First-principles data

Compound  Space group  System  Method  Result
defect chalcopyrite mercury gallium telluride  -  temperature: 300  r²SCAN  largest principal value of the r2SCAN BTE lattice thermal conductivity tensor at 300 K 1.93 W m-1 K-1; isotopically pure average lattice thermal conductivity at 300 K (r2SCAN, BTE) 1.93 W m-1 K-1; Γ_4ph/Γ_total of heat-carrying phonons at 300 K (r2SCAN, BTE) 14.0 %; mean free path above which phonons carry half of the heat at 300 K (Boltzmann transport, r²SCAN) 87.3 nm; κph,a (300 K, r2SCAN BTE) 1.93 W m-1 K-1; r2SCAN lattice thermal conductivity κL in the b direction at 300 K from the phonon Boltzmann equation 1.93 W m-1 K-1
hexagonal ordered Sr0.5Ca0.5P  P-62m, #189  -  r²SCAN  largest principal value of the r2SCAN BTE lattice thermal conductivity tensor at 300 K 5.53 W m-1 K-1
CaIn10O16  R3m  -  r²SCAN  largest principal value of the r2SCAN BTE lattice thermal conductivity tensor at 300 K 5.89 W m-1 K-1
2H-NbLiSe2  P6_3/mmc, #194  -  r2SCAN+rVV10  largest principal value of the r2SCAN BTE lattice thermal conductivity tensor at 300 K 13.51 W m-1 K-1